Computed values

Task: estimate the r²SCAN+U result for SrNiO₃ in Pnma.
Answer: Wulff-averaged surface energy 0.96 J/m², percentage area of the main crystallographic form in the equilibrium habit 49 %, particle flatness (Wulff model) 1.08, degree of elongation of the equilibrium particle shape 2.49, Wulff shape sphericity Ψ 0.83 and ΔEf (5 nm particle) -1.766 eV atom⁻¹

Task: estimate the DFT (PBEsol) result for La₄IrCd₆Sn₆ in Im3̄m (face: (1 0 0)).
Answer: Wulff-averaged surface energy 0.93 J/m², percentage area of the main crystallographic form in the equilibrium habit 40 %, particle flatness (Wulff model) 1, degree of elongation of the equilibrium particle shape 1, Wulff shape sphericity Ψ 0.95 and ΔEf (5 nm particle) -0.351 eV atom⁻¹

Task: estimate the r²SCAN+rVV10 result for Ba₂PtZnC₆ in P6̄m2.
Answer: Wulff-averaged surface energy 1.13 J/m², percentage area of the main crystallographic form in the equilibrium habit 44 %, particle flatness (Wulff model) 2.52, degree of elongation of the equilibrium particle shape 1, Wulff shape sphericity Ψ 0.82 and ΔEf (5 nm particle) -0.174 eV atom⁻¹

Q: What does r2SCAN meta-GGA give for Hf5Nb13Sn8C12 in P2/m?
A: The Wulff-averaged surface energy is 0.82 J/m², the percentage area of the main crystallographic form in the equilibrium habit is 67 %, the particle flatness (Wulff model) is 3.78, the degree of elongation of the equilibrium particle shape is 1.03, the Wulff shape sphericity Ψ is 0.66 and the ΔEf (5 nm particle) is -0.461 eV atom⁻¹.

Task: estimate the r2SCAN meta-GGA result for Sc₃Hf₂Hg₂B₈ in P3̄m1.
Answer: Wulff-averaged surface energy 1.37 J/m², percentage area of the main crystallographic form in the equilibrium habit 58 %, particle flatness (Wulff model) 3.01, degree of elongation of the equilibrium particle shape 1, Wulff shape sphericity Ψ 0.76 and ΔEf (5 nm particle) -0.676 eV atom⁻¹

Task: estimate the r2SCAN meta-GGA result for NaMg₄Ta₉Zn₂B₂₄ in P6/mmm.
Answer: Wulff-averaged surface energy 0.70 J/m², percentage area of the main crystallographic form in the equilibrium habit 72 %, particle flatness (Wulff model) 5.42, degree of elongation of the equilibrium particle shape 1, Wulff shape sphericity Ψ 0.60 and ΔEf (5 nm particle) -0.351 eV atom⁻¹

Q: What does r2SCAN meta-GGA give for LaNiO₃ in Pnma?
A: The Wulff-averaged surface energy is 1.36 J/m², the particle flatness (Wulff model) is 1.01, the degree of elongation of the equilibrium particle shape is 1.03, the Wulff shape sphericity Ψ is 0.93 and the ΔEf (5 nm particle) is -2.365 eV atom⁻¹.

Task: estimate the r²SCAN+rVV10 result for NaLiLa₆Co₄Zn₂B₄ in P4mm.
Answer: Wulff-averaged surface energy 0.87 J/m², percentage area of the main crystallographic form in the equilibrium habit 53 %, particle flatness (Wulff model) 2.49, degree of elongation of the equilibrium particle shape 1, Wulff shape sphericity Ψ 0.80 and ΔEf (5 nm particle) -0.125 eV atom⁻¹

Task: estimate the r2SCAN meta-GGA result for Ir₈Pd₃Hg₃CdGa₃Al₆ in Pmm2.
Answer: Wulff-averaged surface energy 0.72 J/m², percentage area of the main crystallographic form in the equilibrium habit 67 %, particle flatness (Wulff model) 3.94, degree of elongation of the equilibrium particle shape 1.01, Wulff shape sphericity Ψ 0.66 and ΔEf (5 nm particle) -0.573 eV atom⁻¹

Task: estimate the r²SCAN+rVV10 result for RbSnGeSiP₃ in C2/m.
Answer: Wulff-averaged surface energy 0.34 J/m², percentage area of the main crystallographic form in the equilibrium habit 38 %, particle flatness (Wulff model) 1.18, degree of elongation of the equilibrium particle shape 2.18, Wulff shape sphericity Ψ 0.81 and ΔEf (5 nm particle) -0.209 eV atom⁻¹

Q: What does r2SCAN meta-GGA give for thoreaulite (SnTa₂O₆)?
A: The Wulff-averaged surface energy is 0.70 J/m², the percentage area of the main crystallographic form in the equilibrium habit is 42 %, the particle flatness (Wulff model) is 1.63, the degree of elongation of the equilibrium particle shape is 1.04, the Wulff shape sphericity Ψ is 0.86 and the ΔEf (5 nm particle) is -2.665 eV atom⁻¹.

Q: What does r2SCAN meta-GGA give for Fe₆SiSb₃ in P6₃/m?
A: The Wulff-averaged surface energy is 0.71 J/m², the percentage area of the main crystallographic form in the equilibrium habit is 66 %, the particle flatness (Wulff model) is 1, the degree of elongation of the equilibrium particle shape is 1.7, the Wulff shape sphericity Ψ is 0.90 and the ΔEf (5 nm particle) is 0.135 eV atom⁻¹.

Task: estimate the r2SCAN meta-GGA result for MgWO₄ in Pbcn.
Answer: Wulff-averaged surface energy 0.65 J/m², percentage area of the main crystallographic form in the equilibrium habit 44 %, particle flatness (Wulff model) 1.26, degree of elongation of the equilibrium particle shape 1.34, Wulff shape sphericity Ψ 0.87 and ΔEf (5 nm particle) -2.548 eV atom⁻¹

Q: What does r²SCAN+rVV10 give for ScZr3Si4Te4 in P4mm?
A: The Wulff-averaged surface energy is 0.53 J/m², the percentage area of the main crystallographic form in the equilibrium habit is 69 %, the particle flatness (Wulff model) is 4.55, the degree of elongation of the equilibrium particle shape is 1, the Wulff shape sphericity Ψ is 0.65 and the ΔEf (5 nm particle) is -0.760 eV atom⁻¹.

Q: What does r2SCAN meta-GGA give for Mn4NiBi2 in I4/mcm?
A: The Wulff-averaged surface energy is 0.65 J/m², the percentage area of the main crystallographic form in the equilibrium habit is 71 %, the particle flatness (Wulff model) is 1, the degree of elongation of the equilibrium particle shape is 1.62, the Wulff shape sphericity Ψ is 0.83 and the ΔEf (5 nm particle) is 0.010 eV atom⁻¹.

Q: What does r2SCAN meta-GGA give for K₅Nb₁₂O₃₂ in P2/m?
A: The Wulff-averaged surface energy is 0.39 J/m², the percentage area of the main crystallographic form in the equilibrium habit is 64 %, the particle flatness (Wulff model) is 3.14, the degree of elongation of the equilibrium particle shape is 1.2, the Wulff shape sphericity Ψ is 0.69 and the ΔEf (5 nm particle) is -2.759 eV atom⁻¹.

Q: What does r²SCAN+rVV10 give for YBi₆SbS₁₂ in P2₁/m?
A: The Wulff-averaged surface energy is 0.44 J/m², the percentage area of the main crystallographic form in the equilibrium habit is 29 %, the particle flatness (Wulff model) is 1.21, the degree of elongation of the equilibrium particle shape is 1.54, the Wulff shape sphericity Ψ is 0.88 and the ΔEf (5 nm particle) is -0.577 eV atom⁻¹.

Q: What does r2SCAN meta-GGA give for BaYPt₄ in F4̄3m (face: (1 0 0)) (remark: with most of the surface rearranged)?
A: The Wulff-averaged surface energy is 0.91 J/m², the particle flatness (Wulff model) is 1, the degree of elongation of the equilibrium particle shape is 1 and the ΔEf (5 nm particle) is -0.761 eV atom⁻¹.

Task: estimate the r²SCAN+rVV10 result for Ba₂Nd₂Cd₂H in I4̄ (face: (0 0 1)) (remark: with most of the surface rearranged).
Answer: Wulff-averaged surface energy 0.57 J/m², percentage area of the main crystallographic form in the equilibrium habit 42 %, particle flatness (Wulff model) 1.77, degree of elongation of the equilibrium particle shape 1, Wulff shape sphericity Ψ 0.87 and ΔEf (5 nm particle) -0.172 eV atom⁻¹

Task: estimate the r²SCAN+rVV10 result for Zr₃TiIn₄Si₆Te₂ in Amm2.
Answer: Wulff-averaged surface energy 0.71 J/m², percentage area of the main crystallographic form in the equilibrium habit 61 %, particle flatness (Wulff model) 3.07, degree of elongation of the equilibrium particle shape 1.07, Wulff shape sphericity Ψ 0.74 and ΔEf (5 nm particle) -0.412 eV atom⁻¹

Q: What does rev-vdW-DF2 give for NbTeSe in P21/m?
A: The Wulff-averaged surface energy is 0.48 J/m², the percentage area of the main crystallographic form in the equilibrium habit is 37 %, the particle flatness (Wulff model) is 2.03, the degree of elongation of the equilibrium particle shape is 1.09, the Wulff shape sphericity Ψ is 0.86 and the ΔEf (5 nm particle) is -0.547 eV atom⁻¹.

Q: What does r²SCAN+D4 give for Lu₂YC in P3̄m1?
A: The Wulff-averaged surface energy is 1.25 J/m², the percentage area of the main crystallographic form in the equilibrium habit is 36 %, the particle flatness (Wulff model) is 1.19, the degree of elongation of the equilibrium particle shape is 1 and the ΔEf (5 nm particle) is -0.109 eV atom⁻¹.

Q: What does DFT (PBEsol) give for Ca₂₀PbHgSn₆As₆Se₁₈ in P3̄1m?
A: The Wulff-averaged surface energy is 0.26 J/m², the percentage area of the main crystallographic form in the equilibrium habit is 57 %, the particle flatness (Wulff model) is 3.34, the degree of elongation of the equilibrium particle shape is 1, the Wulff shape sphericity Ψ is 0.67 and the ΔEf (5 nm particle) is -1.419 eV atom⁻¹.

Task: estimate the r²SCAN+rVV10 result for KSrMg₂Sn₂ in P4/nmm.
Answer: Wulff-averaged surface energy 0.40 J/m², percentage area of the main crystallographic form in the equilibrium habit 62 %, particle flatness (Wulff model) 3.17, degree of elongation of the equilibrium particle shape 1, Wulff shape sphericity Ψ 0.73 and ΔEf (5 nm particle) -0.362 eV atom⁻¹

Q: What does r2SCAN meta-GGA give for Zr2Si2SbSe in P4/nmm?
A: The Wulff-averaged surface energy is 0.56 J/m², the percentage area of the main crystallographic form in the equilibrium habit is 69 %, the particle flatness (Wulff model) is 4.47, the degree of elongation of the equilibrium particle shape is 1, the Wulff shape sphericity Ψ is 0.64 and the ΔEf (5 nm particle) is -0.788 eV atom⁻¹.

Q: What does r2SCAN meta-GGA give for LaZr₂Pt in P4₂/n?
A: The Wulff-averaged surface energy is 1.03 J/m², the percentage area of the main crystallographic form in the equilibrium habit is 52 %, the particle flatness (Wulff model) is 1, the degree of elongation of the equilibrium particle shape is 1.2, the Wulff shape sphericity Ψ is 0.91 and the ΔEf (5 nm particle) is -0.279 eV atom⁻¹.

Task: estimate the r²SCAN+rVV10 result for BaSnTe₂ in R3̄m.
Answer: Wulff-averaged surface energy 0.34 J/m², particle flatness (Wulff model) 1.1, degree of elongation of the equilibrium particle shape 1, Wulff shape sphericity Ψ 0.90 and ΔEf (5 nm particle) -1.019 eV atom⁻¹

Task: estimate the DFT (PBEsol) result for Cs₂Rb₂Ge₄Ta₂O₁₅ in C2.
Answer: Wulff-averaged surface energy 0.34 J/m² and percentage area of the main crystallographic form in the equilibrium habit 70 %

In the lab, Ag (Fm-3m) shows a mean surface energy of 1.1 J/m² (solid-vapour, at the melting point).
Q: What does r²SCAN+rVV10 give for hcp Ag in P63/mmc?
A: The Wulff-averaged surface energy is 1.26 J/m², the percentage area of the main crystallographic form in the equilibrium habit is 31 %, the particle flatness (Wulff model) is 1, the degree of elongation of the equilibrium particle shape is 1.02, the Wulff shape sphericity Ψ is 0.97 and the ΔEf (5 nm particle) is 0.171 eV atom⁻¹.

Task: estimate the r2SCAN meta-GGA result for PuOTe in P4/nmm.
Answer: Wulff-averaged surface energy 0.32 J/m², percentage area of the main crystallographic form in the equilibrium habit 65 %, particle flatness (Wulff model) 4.72, degree of elongation of the equilibrium particle shape 1, Wulff shape sphericity Ψ 0.65 and ΔEf (5 nm particle) -2.342 eV atom⁻¹

Task: estimate the r2SCAN meta-GGA result for LaNb₃O₉ in P6₃/m.
Answer: Wulff-averaged surface energy 0.41 J/m², particle flatness (Wulff model) 1, degree of elongation of the equilibrium particle shape 2.05, Wulff shape sphericity Ψ 0.86 and ΔEf (5 nm particle) -2.845 eV atom⁻¹

Task: estimate the r²SCAN+rVV10 result for CsMgSb in P4/nmm.
Answer: Wulff-averaged surface energy 0.31 J/m², percentage area of the main crystallographic form in the equilibrium habit 53 %, particle flatness (Wulff model) 2.75, degree of elongation of the equilibrium particle shape 1, Wulff shape sphericity Ψ 0.79 and ΔEf (5 nm particle) -0.651 eV atom⁻¹